DFT results

Within r2SCAN+rVV10, rhombohedral Zn₂Ca₂P₂Te (R3m) is found to have a density of 4.06 g/cm³, an energy above competing phases of 195 meV/atom and a cohesive energy of 3.44 eV/atom.

Na2SiSe3 (C2/m) was studied in r²SCAN, where its density equals 3.06 g/cm³, its energy above competing phases equals 33 meV/atom and its cohesive energy equals 3.39 eV/atom.

Within r²SCAN, tetragonal RhLiGe (P4/nmm) is found to have a density of 6.05 g/cm³, an energy above competing phases of -13 meV/atom, a cohesive energy of 4.24 eV/atom and a states at Fermi level of 0.20 per eV per atom.

orthorhombic CoFe₃B₂ (Cmcm) was studied in r²SCAN, where its density equals 7.65 g/cm³, its cohesive energy equals 5.42 eV/atom and its states at Fermi level equals 0.342 per eV per atom.

Li6BiH2I (P63/mmc) was studied in r2SCAN+rVV10, where its density equals 4.04 g/cm³, its energy above competing phases equals 49 meV/atom and its cohesive energy equals 2.50 eV/atom.

monoclinic Ru₅La₁₀Br₄ (C2/m) was studied in r2SCAN+rVV10, where its density equals 6.39 g/cm³, its energy above competing phases equals 39 meV/atom, its cohesive energy equals 5.16 eV/atom and its states at Fermi level equals 0.50 per eV per atom.

Within r2SCAN+D3, tetragonal AuRbCl₃ (I4/mmm) is found to have a density of 4.57 g/cm³ and an energy above competing phases of 2 meV/atom.

orthorhombic Bi₂MnLi₂ (Ibam) was studied in r²SCAN, where its density equals 6.54 g/cm³, its energy above competing phases equals 165 meV/atom, its cohesive energy equals 2.40 eV/atom and its states at Fermi level equals 0.28 per eV per atom.